CeRu2Ge2 (I4/mmm) / r2SCAN meta-GGA / Ge quadrupolar coupling constant CQ (absolute value): 35.3 MHz / highest nuclear quadrupole resonance frequency of germanium: 5.88 MHz
LiPb2YTe4 (P2/m) / r2SCAN+rVV10 / occupation n_6s per Pb atom: 2.0 / lead 6s band centre (filled states only, valence band top at zero): -7.86 eV / occupation n_6p per Pb atom: 1.7 / occupation n_4d per Y atom: 1.8 / occupation n_5s per Te atom: 1.7 / tellurium 5s band centre (filled states only, valence band top at zero): -11.04 eV